Crystal  Space group  Case  Theory  net magnetization [Bohr magnetons per atom]  experiment
BiFeO3  R3m, #160  -  LDA  0.00  BiFeO3 (perovskite): saturation moment per atom 0.01 μB (in a saturating field, 5 K, weak ferromagnetism of canted antiferromagnet, epitaxial film, SQUID magnetometry)
B2 NiMn  -  -  GGA-PBE  2.19  -
MnBr2  -  sheet  GGA-PBE  1.67  -
Pr2V2O7  Fd-3m  -  GGA-PBEsol  0.55  -
La2FeAlO6  R-3, #148  -  HSE  0.10  -
Rb2MgNiF6  R-3m, #166  -  PBE+U  0.20  -
Co3Cu4Ti  P3m1  -  GGA-PBE  0.57  -
beta-Mn2V2O7  -  (100)-plane biaxial strain: +3%  r²SCAN  0.91  -